Computed values

DFT (r2SCAN) predicts that SrCu2F8 (I-4) has a highest phonon frequency ω_max of 721 cm-1, a highest zone-centre LO frequency of 715 cm-1, an average phonon frequency ⟨ω⟩ of 290 cm-1, a first-moment Debye temperature of 556 K, a largest phonon DOS gap of 158 cm-1 and a zero-point vibrational energy of 53.9 meV/atom.
r²SCAN+U predicts that NaCr3O8 (C2/m) (at 300 K) has a median heat-carrier speed in the least thermally conductive direction of 1.4 km/s and a median relaxation time of heat-carrying phonons along the lowest-κ direction of 2.3 ps.